DFT results

Calculations on V5Mo (Cmmm) with DFT (PBEsol) yield an electron-phonon coupling constant λ of 0.889 and an electrons' mean free path at 300 K of 2.631 nm.

Calculations on NiMoTi2 (Fm-3m) with r2SCAN meta-GGA yield an electron-phonon coupling constant λ of 0.130 and an electrons' mean free path at 300 K of 13.23 nm.

With r2SCAN meta-GGA, we obtain for CuPdYLa (Amm2) an electron-phonon coupling constant λ of 0.515 and an electrons' mean free path at 300 K of 4.190 nm.

Calculations on SnNi4Lu (F-43m) with DFT (PBEsol) yield an electron-phonon coupling constant λ of 0.260 and an electrons' mean free path at 300 K of 4.273 nm.

With r2SCAN meta-GGA, we obtain for GaZnZr (F-43m) (same cell size and shape as ZrCuGa) an electron-phonon coupling constant λ of 1.081 and an electrons' mean free path at 300 K of 2.094 nm.

With r2SCAN meta-GGA, we obtain for PtZr2Ti (Ama2) (same cell size and shape as TiNb2Pt) an electron-phonon coupling constant λ of 0.635 and an electrons' mean free path at 300 K of 2.486 nm.

Calculations on Al2IrRu2Ti (Cmmm) with r2SCAN meta-GGA yield an electron-phonon coupling constant λ of 0.158 and an electrons' mean free path at 300 K of 22.33 nm.

Calculations on Hf2CN (Pmmn) with r2SCAN meta-GGA yield an electron-phonon coupling constant λ of 0.370 and an electrons' mean free path at 300 K of 11.82 nm.

With r2SCAN meta-GGA, we obtain for InTi2C MAX phase (biaxial ε∥ = +2.4%, (10-10) plane) an electron-phonon coupling constant λ of 0.142 and an electrons' mean free path at 300 K of 16.42 nm.

Calculations on NbO (Pm-3m) (at 5 GPa) with DFT (PBEsol) yield an electron-phonon coupling constant λ of 0.455 and an electrons' mean free path at 300 K of 9.586 nm.

Calculations on HfTaZn (Ima2) with r2SCAN meta-GGA yield an electron-phonon coupling constant λ of 0.532 and an electrons' mean free path at 300 K of 3.091 nm.

Calculations on YCu3Al2 (Cmmm) with r2SCAN meta-GGA yield an electron-phonon coupling constant λ of 0.295 and an electrons' mean free path at 300 K of 11.56 nm.

Calculations on CuAl (Cmme) with r2SCAN meta-GGA yield an electron-phonon coupling constant λ of 0.253 and an electrons' mean free path at 300 K of 16.91 nm.

Calculations on ZnV5 (Cmmm) with r2SCAN meta-GGA yield an electron-phonon coupling constant λ of 0.748 and an electrons' mean free path at 300 K of 2.082 nm.

With r2SCAN meta-GGA, we obtain for Sc3HfN4 (Cmmm) an electron-phonon coupling constant λ of 0.268 and an electrons' mean free path at 300 K of 17.16 nm.

With r2SCAN meta-GGA, we obtain for MAX-phase V2CGe (sheared by +2.25% between the [1-100] and [11-20] axes) an electron-phonon coupling constant λ of 0.466 and an electrons' mean free path at 300 K of 4.663 nm.

Calculations on Pt3Ir (Pm-3m) (same cell size and shape as IrRh3) with DFT (PBEsol) yield an electron-phonon coupling constant λ of 0.363 and an electrons' mean free path at 300 K of 7.994 nm.

Calculations on HfZrB4 (Immm) (on the lattice of HfTaB4) with r2SCAN meta-GGA yield an electron-phonon coupling constant λ of 0.117 and an electrons' mean free path at 300 K of 57.80 nm.

Calculations on Zr4CO3 (P2/m) (same cell size and shape as Zr4CN3) with r2SCAN meta-GGA yield an electron-phonon coupling constant λ of 0.562 and an electrons' mean free path at 300 K of 4.268 nm.

With DFT (PBEsol), we obtain for TaNiSi (F-43m) (at 20 GPa) (remark: doubtful: two programs disagree under PBEsol) an electron-phonon coupling constant λ of 1.108.

Calculations on IrSr2Ge (Amm2) with r2SCAN meta-GGA yield an electron-phonon coupling constant λ of 0.327 and an electrons' mean free path at 300 K of 6.776 nm.

With DFT (PBEsol), we obtain for Ag3Ir (Cmmm) (same cell size and shape as IrRh3) an electron-phonon coupling constant λ of 0.224 and an electrons' mean free path at 300 K of 17.53 nm.

Calculations on Ti3Sc (Cmcm) with r2SCAN meta-GGA yield an electron-phonon coupling constant λ of 0.369 and an electrons' mean free path at 300 K of 3.637 nm.

With r2SCAN meta-GGA, we obtain for WMo (Fd-3m) an electron-phonon coupling constant λ of 0.311 and an electrons' mean free path at 300 K of 14.89 nm.

Calculations on W2Ta (Cmme) with r2SCAN meta-GGA yield an electron-phonon coupling constant λ of 0.300 and an electrons' mean free path at 300 K of 13.88 nm.

With DFT (PBEsol), we obtain for MoZrGe4 (Cmmm) (same cell size and shape as WMoGe4) an electron-phonon coupling constant λ of 0.353 and an electrons' mean free path at 300 K of 9.492 nm.

Calculations on AlPdCuZr (F-43m) (same cell size and shape as ZrIrPdAl) with DFT (PBEsol) yield an electron-phonon coupling constant λ of 0.623 and an electrons' mean free path at 300 K of 3.791 nm.

With r2SCAN meta-GGA, we obtain for PtTiZr (Imma) an electron-phonon coupling constant λ of 0.509 and an electrons' mean free path at 300 K of 2.765 nm.

Calculations on W5Ti3 (Pm) with r2SCAN meta-GGA yield an electron-phonon coupling constant λ of 0.675 and an electrons' mean free path at 300 K of 1.779 nm.

Calculations on SnZn2AgSr (Imm2) with r2SCAN meta-GGA yield an electron-phonon coupling constant λ of 0.631 and an electrons' mean free path at 300 K of 5.651 nm.

With DFT (PBEsol), we obtain for Al5Mo3 (Cmmm) (same cell size and shape as Ta3Al5) an electron-phonon coupling constant λ of 1.030 and an electrons' mean free path at 300 K of 1.518 nm.

Calculations on In3ZnCa2 (Cm) with r2SCAN meta-GGA yield an electron-phonon coupling constant λ of 0.387 and an electrons' mean free path at 300 K of 8.223 nm.